DFT results

crystal	space group	case	theory	result
ordered TiW$_{0.5}$Mo$_{0.5}$Si$_2$	#25	lead on the titanium site (Pb$_\text{Ti}$) (next to 6 Si, 2 Ti and 4 W), on 1 of 8 sublattice sites	MS2	electronic density of states near the Fermi level (within about 0.4 eV) 0.472 states/eV per atom
ordered Ga$_{0.25}$Al$_{0.75}$As$_{0.75}$Sb$_{0.25}$	#160	neutral arsenic antisite on the gallium site (As$_\text{Ga}$), pure-element reservoirs, 32-atom supercell	r²SCAN	formation energy E$_f$ 1.9 eV